| formula | space group | system | functional | remark | result |
|---|---|---|---|---|---|
| In-Ga-Zn oxide (amorphous, 5:1:6 metal atomic ratio) | - | Ga atom (bonded to 5 O; to 4 O without the defect; 3.44 Å from the defect) at an O vacancy holding one H (charge +1; as H on metal; the missing O was bonded to 4 Zn; nearest metals Zn at 1.9 Å, Zn at 1.9 Å, Zn at 1.9 Å, Zn at 2.2 Å and Ga at 3.4 Å) | HSE06 on r2SCAN geometries | such values missed their lab check; a learned potential made the glass | ⁷¹Ga C_Q -13.8 MHz |
| amorphous In-Ga-O with In:Ga = 1:1 | - | O atom (bonded to 2 In and 1 Ga; 3.18 Å from the defect) at an O vacancy holding two H (charge 0; as two H on metals; the missing O was bonded to 2 In and 1 Ga; nearest metals Ga at 1.7 Å, In at 2.2 Å, In at 2.2 Å, In at 3.6 Å and Ga at 3.7 Å) | LAK on r2SCAN geometries | such values missed their lab check; a learned potential made the glass | ¹⁷O NMR quadrupolar coupling parameter C_Q 3.53 MHz |
| initially bare Mo(110), then modified (added F: 1.2 per nm²) | - | recoil ejection of MoF from the surface, kick along the outward normal to the group MoF as a whole with ligands that it shared with its neighbours, which has 10 Mo-Mo and 2 F-Mo bonds to the surface and whose Mo lies 1.48 Å below the highest atom, 0.84 nm² cell at 0 K | r2SCAN molecular dynamics | this method missed its lab check on differences between elements' cohesive energies; the threshold for a recoil of one of its atoms alone could be quite different | threshold recoil energy 8.77 eV; ratio of threshold recoil energy to frozen-atom removal energy 1.02 |
| isolated slab with 6 metal-atom layers built from bulk P42/nmc ZrO₂ in the (110) orientation | - | planes indexed using lattice constants 3.6, 3.6, 5.2 Å, after adsorption of 2 HF on each face of the 26 Å² cell | PBEsol on r2SCAN+rVV10 geometries | not checked against measurements; the bare film is only metastable; it may have no barrier to the lower form; only metastable | adsorption energy per HF relative to the bare film (negative if favorable) -2.290 eV |
| amorphous In-Ga-O with In:Ga = 1:2 | - | O atom (bonded to 3 Ga; 2.99 Å from the defect) at an O vacancy holding one H (charge +1; as H on metal; the missing O was bonded to 3 Ga; nearest metals Ga at 1.9 Å, Ga at 2.3 Å, Ga at 2.7 Å, Ga at 2.9 Å and Ga at 2.9 Å) | HSE06 on r2SCAN geometries | such values missed their lab check; a learned potential made the glass | ¹⁷O NMR quadrupolar coupling parameter C_Q 6.70 MHz |
| SiH₂N(CH₃)₂ on Si-terminated NiSi₂(111) with 15.6 preadsorbed Si atoms per nm² | - | supercell area of 1.15 nm² | rev-vdW-DF2 | the surface itself rearranges; the layer rearranges into a lower form than its reference | net charge of the adsorbed species by Bader analysis -0.32 e; adsorption-induced work function shift Δφ -1.17 eV; highest harmonic wavenumber of the adsorbate 3023 cm^-1 |
| copper | Fm3̄m | ordered alloy with La substituting for 1 of 16 Cu atoms, Cu₁₅La, no net charge, symmetry Im-3m, stretched along [110], other stresses zero | r²SCAN | - | lateral strain normal to both the tensile axis and [001] at 1% elongation 0.2 %; lateral strain normal to both the tensile axis and [001] at 2.5% elongation 0.5 %; lateral strain normal to both the tensile axis and [001] at 3.8% elongation 0.8 %; lateral strain normal to both the tensile axis and [001] at 4.4% elongation 1.0 %; lateral strain normal to both the tensile axis and [001] at 5% elongation 1.1 %; lateral strain normal to both the tensile axis and [001] at 5.6% elongation 1.3 % |
| molybdenum monophosphide | P6̄m2 | Be interstitial | r²SCAN | - | net Bader charge of beryllium 1.47 e; μ(Be) 0 Bohr magnetons; Ω_rel 6.2 Å^3; minimum Be-P distance 2.02 angstrom; minimum Be-Mo distance 2.46 angstrom |
| ordered Hf₀.₅Zr₀.₅O₂ | Pc | N substitutional on O neighboring an Y substitutional on Zr, polar orthorhombic phase, Hf and Zr in alternate (001) planes, charge +1, spin 1/2, on the O site with 2 Hf and 1 Zr at a mean 2.11 Å, about C1 symmetry, nucleus: Y with 7 O at 2.15 to 3.02 Å and 1 N at 2.62 Å, part of the defect, 2.62 Å from the atom with the most spin | DD-PBE0 on HSE06 geometries | the isotropic part lacks core polarization | isotropic hyperfine constant a of yttrium-89 -15.8 MHz; axial component b of the ⁸⁹Y hyperfine tensor (where A∥ = a + 2b) -2.90 MHz |
| splitting of surface-bound HCl into surface-bound Cl and H on (112)-oriented, Si-terminated tetragonal WSi₂ predosed with nitrogen to a surface density of 7.2 atoms/nm² | - | supercell area of 1.24 nm² | r2SCAN+rVV10//rev-vdW-DF2 | not checked against measurements; the surface itself rearranges; an adsorbed state may be short-lived | reaction energy with each species adsorbed separately -1.97 eV |
| amorphous HfO2 on amorphous In2O3 | - | O atom (bonded to 1 O at 1.42 Å and 2 In at 2.20 to 2.22 Å; 3.6 Å from the defect's centre; 3.1 Å into the amorphous In2O3 from the interface) at an In vacancy with added 3 H (charge +6; 3.0 Å into the amorphous In2O3 from the interface) in a stack | r2SCAN ΔSCF on HSE06 geometries | atoms' shifts narrowly missed their lab check; one small model of the interface; includes a wider rearrangement of the stack; an unsure alignment | EB − ⟨EB⟩ for O 1s (average taken inside the amorphous In₂O₃ without the defect) 2.80 eV |
| pristine Ir(111) | - | ordered monolayer of the amine C12H27N (R-NH2 → RNH2*, R = dodecyl) | optB88-vdW on rev-vdW-DF2 geometries | not checked against measurements; a thicker slab probably binds a little more strongly; a small difference, which magnifies errors | differential reaction energy per molecule from 3.93 to 4.49 molecules/nm² (negative = favorable) -1.4 eV; differential reaction energy per molecule from 4.49 to 5.24 molecules/nm² (negative = favorable) -1.5 eV |
| the reaction SiH3CH3* → SiH2CH3* + H* on Si-terminated Mo3Si(110) precovered with 7.4 CH3 per nm² | - | 1.35 nm² cell | optB88-vdW//rev-vdW-DF2 | not checked against measurements; the layer rearranges into a higher form than its reference, and a lower one may exist; the layer rearranges into a lower form than its reference; the layer has a lower arrangement that the search missed | reaction energy with each species adsorbed separately -0.37 eV |
| hexagonal La2O3 | P-3m1 | Co on La's site, charge +2, spin 3, about Cs symmetry, nucleus: O with 5 La at 2.67 to 2.81 Å and 4 O at 2.96 to 2.98 Å, 3.35 Å from the atom with the most spin | PBEsol on HSE06 geometries | a lower, rearranged state exists; not a gapped ground state in this method | isotropic part of the ¹⁷O hyperfine tensor -3.41 MHz; ¹⁷O dipolar hyperfine coupling T (A∥ = a_iso + 2T) -14.0 MHz; CQ(¹⁷O) -9.70 MHz; local spin population from Voronoi analysis 0.607 electrons |
| rhodium aluminide | Pm3̄m | fully relaxed (110)[11̄1] shear deformation | r²SCAN | - | volumetric strain at a shear strain of 21% 1.9 %; volumetric strain at a shear strain of 24.5% 2.3 %; volumetric strain at a shear strain of 28% 2.8 %; volumetric strain at a shear strain of 31.5% 3.4 % |
| amorphous In-Zn-O with In:Zn = 2:1 | - | H atom (of a hydroxyl; nearest O at 0.979 and 2.22 Å; its O has Zn at 1.96 Å (which has 4 O), Zn at 2.06 Å (4 O), In at 2.24 Å (5 O)) at interstitial H (charge -1; as a hydroxyl; nearest metals Zn at 2.2 Å, In at 2.3 Å, In at 2.4 Å, In at 2.6 Å and Zn at 2.7 Å) | LAK on r2SCAN geometries | such values missed their lab check, which had only other elements; a learned potential made the glass; it may ionize in a larger cell; metals trap two of the electrons, and in HSE06 such forms are almost never as stable as charge +1; includes a lasting rearrangement of the glass | ²H quadrupolar coupling constant (C_Q) 0.253 MHz; quadrupolar asymmetry parameter ηQ 0.09 |
| pristine Al(111) | - | ordered monolayer of the phosphonic acid C2H7O3P (R-PO(OH)2 → RPO3H* + ½ H2, R = ethyl), 3.63 × 10¹⁴ molecules/cm², 1 per cell | optB88-vdW on rev-vdW-DF2 geometries | not checked against measurements; noisy by about 0.05 eV | φ (uncoated substrate) 4.23 eV |
| CH₃OH(ads) → CH₂OH(ads) + H(ads) on Al/Cu-terminated θ-CuAl₂(101) | - | - | harmonic transition-state theory on r2SCAN+rVV10//rev-vdW-DF2 | the same calculation in rev-vdW-DF2 missed its lab check on barriers | log10 of the forward rate constant in s⁻¹ at 200 °C -3.6; log10 of the forward rate constant in s⁻¹ at 300 °C -0.8; log10 of the forward rate constant in s⁻¹ at 400 °C 1.1; log10(k_rev/s⁻¹) at 300 °C, per site at unit coverages 0.3; log10 of the probability of reaction per surface impingement from the gas at 300 °C -10.0 |
| B4 zinc monoxide | - | N substitutional on O neighboring a Na substitutional on Zn, charge +4, C1 symmetry, local vibrational mode: the highest of 5 found about its light atoms, mainly a stretch of O-N | r²SCAN | its lab check passed, but had no case like this; further local modes may be missing | harmonic ¹⁴N → ¹⁵N isotope shift for the defect N atom -25.3 cm^-1; change in harmonic vibrational frequency on ¹⁸O labelling of one ¹⁶O lying 1.25 Å from the N of the defect -29.9 cm^-1 |
| diamond cubic elemental silicon | Fd3̄m | substitutional N atom neighboring a substitutional Se atom, charge 0, spin 1/2, about C3v symmetry, nucleus: Si with 4 Si at 2.35 to 2.41 Å, 5.91 Å from the atom with the most spin, mean of 6 alike | DD-PBE0 on HSE06 geometries | the cell is far too small for this state; sensitive to the k-mesh | local spin population from Voronoi analysis 0.007 electrons |
| In-Ga-Zn oxide (amorphous, 2:1:1 metal atomic ratio) | - | O atom (bonded to 2 In and 1 Ga; 3.08 Å from the defect) at interstitial H (charge -1; as H on metal; nearest metals In at 1.8 Å, Ga at 1.9 Å, Ga at 2.7 Å, Ga at 3.2 Å and In at 3.2 Å) | LAK on r2SCAN geometries | such values missed their lab check; a learned potential made the glass; the structure isn't a minimum in HSE06; usually not the lowest form at this charge; includes a lasting rearrangement of the glass | ¹⁷O NMR quadrupolar coupling parameter C_Q 4.45 MHz |
| reaction Ni(CH2CHCH2)(Cp)* + H* → Ni(CH2CHCH2)* + CpH* on Al-terminated Ni2Al3(10-11) | - | - | optB88-vdW//rev-vdW-DF2 | the same calculation in rev-vdW-DF2 missed its lab check; the path may rise further; only an estimate, as no saddle converged | ETS − EIS, with the reactants adsorbed separately as the initial state 0.39 eV |
| beta-Si₃N₄ (0001) (clean surface) | - | N atom (bonded to 2 C and Ta; one of 3 alike) of intact adsorbed Ta(NMe2)5, coverage 0.67 × 10¹⁴ cm⁻² | PBEsol ΔSCF on r2SCAN+rVV10 geometries | not checked against measurements; the surface is metastable, as it has a lower form; at best metastable, as a reacted form is lower | core-level N 1s binding-energy shift relative to N bonded to 2 C and Ta in gaseous Ta(NMe2)5, a mean over 5 such atoms 1.22 eV |
| the transition state of the gas-phase silylation Rh(hfac)(CO)2 + SiH2Cl2 → Rh(SiHCl2)(CO)2 + Hhfac | - | singlet path, step 1 of 2; Hhfac: hexafluoroacetylacetone (enol), hfac: hexafluoroacetylacetonate | ωB97X-D3(BJ) | - | r_Rh–O (bond cleaved in the reaction) 2.04 angstrom; Mayer bond index of the Rh-O bond that the reaction cleaves 0.67; r_H–Si (bond cleaved in the reaction) 1.57 angstrom; Mayer bond index of the H-Si bond that the reaction cleaves 0.62; Rh–Si separation for the bond created by the reaction 2.54 angstrom; Rh–Si Mayer BO (bond made in the reaction) 0.49 |